crystal	symmetry	system	theory	e²Qq/h (¹⁴N) [MHz]	Voronoi atomic spin population ρ [electrons]
wurtzite gallium nitride	P6$_3$mc	Li$_{\mathrm{Ga}}$–O$_{\mathrm{N}}$ pair, charge +1, spin 1, about C1 symmetry, nucleus: N with 3 Ga at 1.90 to 1.92 Å and 1 Li at 1.94 Å, 3.35 Å from the atom with the most spin	r2SCAN on HSE06 geometries	-1.11	0.133